Crystal, Symmetry, Case, Theory, Remark, Result
alpha-Al2O3, R-3c, "Hf on Al's site next to Zr on Al's site, charge -1, spin 1/2, about C1 symmetry, nucleus: Zr with 6 O at 2.08 to 2.23 Å, part of the defect and with the most spin", DD-PBE0 on HSE06 geometries, -, net unpaired spin inside the atomic Voronoi polyhedron 0.384 electrons
"bare, unpassivated (100) TiN", -, "surface Ti atom (bonded to H and 5 N; 0.1 Å above the adsorbate-free surface's top heavy atom) beside reacted HI (split into I (on Ti) and H (on Ti)), surface coverage 0.86 nm⁻²", RPBE ΔSCF on r2SCAN+rVV10 geometries, "its lab check passed, but had no case like this; its calibration, in a metal, may not carry over; other products may be lower", BE(Ti 2p3/2) relative to the Fermi edge with single-line experimental calibration 454.94 eV
hexagonal lanthanum oxide, -, "(Al_La + Y_La) complex, charge +1, spin 1/2, about C1 symmetry, nucleus: La with 7 O at 2.33 to 3.17 Å, 3.17 Å from the atom with the most spin", HSE06, "a lower, rearranged state exists; the isotropic part lacks core polarization", ¹³⁹La A-tensor principal component (smallest in magnitude) -4.39 MHz; ¹³⁹La A-tensor principal component (intermediate in magnitude) -10.4 MHz; eigenvalue of the ¹³⁹La hyperfine interaction tensor with the largest absolute value -10.5 MHz
WC, P-6m2, "interstitial Cl, most stable site, Cl taken from HCl with release of H2", r2SCAN+rVV10 on rescaled r2SCAN geometries, "not checked against measurements; the small cell strains the interstitial, raising its energy", heat of solution without zero-point correction 9.37 eV; zero-point-corrected dissolution energy (zero-point term from r²SCAN) 9.40 eV
HfZrO4, P-1, "As on O's site, an ordered alloy, on the 2i site with 1 Hf + 2 Zr + 1 O neighbours at a mean 2.20 Å", HSE06, -, "shortest As–O bond length, q = +7 1.75 Å; magnitude of the As displacement from its lattice site for defect charge +7 2.58 Å; magnitude of the As displacement from its lattice site for defect charge +3 1.87 Å"
reaction Cu(cyclo[CCHCHCHCH])(P(CH3)3)* → Cu(P(CH3)3)* + cyclo[CCHCHCHCH]* on Al-terminated θ-CuAl2(001), -, -, RPBE//rev-vdW-DF2, "no saddle, as the path falls straight to the products", Ea along the proposed path (from the adsorbed reactant) 0.15 eV
hafnium, "P6_3/mmc, no. 194", "(0001)[1-100] shear loading, all other σij = 0", r2SCAN, -, strain normal to the shear plane at 1.4% shear strain 0.0 %; strain normal to the shear plane at 3.5% shear strain 0.1 %; strain normal to the shear plane at 7% shear strain 0.2 %; strain normal to the shear plane at 10.5% shear strain 0.5 %; strain normal to the shear plane at 12.2% shear strain 0.7 %; strain normal to the shear plane at 14% shear strain 0.9 %
fivefold-coordinated site on GaF3(01-12), -, "ligand transfer F* + BCl3 → Cl* + BFCl2, which hands Cl to a top Ga atom (originally bonded to 5 F; already with 2 Cl in place of as many F), lateral cell area of 2.01 nm²", ωB97M-V//r2SCAN+rVV10, r2SCAN+rVV10 missed its lab check on barriers; a higher saddle may lie on the way; other bonds change too; the saddle covers only a later part of the step, apparent activation barrier relative to the separated reactants 0.72 eV
"In2O3 (cubic, Ia-3) with a substitutional Mo content of 9.5×10²⁰/cm³ (3.12% of In lattice sites)", -, "neutral dopant in a periodic supercell, site coordinated by 6 O, undoped r2SCAN lattice parameters, site symmetry -3, without SOC", TASK on r2SCAN geometries, "not checked against measurements; another form is close in energy, and other methods may prefer it", "theoretical average energy of the spin-majority Mo d gap state, referenced to the valence-band maximum 2.59 eV; theoretical minimum energy of the spin-majority Mo d level in the band gap, measured from the valence band maximum 2.41 eV; theoretical top of the majority-spin Mo d impurity band in the band gap, measured from the valence band maximum 2.68 eV; occupation of the Mo d level in the gap, majority spin 99 %; fraction on Mo of the majority-spin Mo d level in the gap 79 %"
CuAu-type InGaAs2, -, "Ag_Ga, ordered phase of the alloy, minimum-energy defect configuration at each q", HSE06, a charge isn't stable at this strain; not checked against measurements, ε(-1/-2) − E_VBM at +2% biaxial (001) strain 0.580 eV
the reaction WO2Cl2* → WO2Cl* + Cl* on Si-terminated tetragonal WSi2(112) precovered with 12.9 O per nm², -, 1.24 nm² cell, harmonic transition-state theory on rev-vdW-DF2, this method missed its lab check on clean surfaces' barriers; the surface itself rearranges; may include a further rebuilding of the surface; any barrier to entering the layer is left out, "log10 of the reactive sticking coefficient at 300 °C, neglecting site blocking by the layer -6.0"
gas-phase ligand exchange TiCpCl3 + Al(CH3)3 → Ti(CH3)Cl3 + Al(CH3)2Cp, -, -, ωB97X-D3(BJ), -, "entropy of the singlet transition state for step 1 of 2 relative to the separated reactants at 298 K and 1 bar -223.0 J/(mol K); ZPE correction to the TS enthalpy relative to the isolated reactants (singlet surface, step 1 of 2) 7.0 kJ mol⁻¹"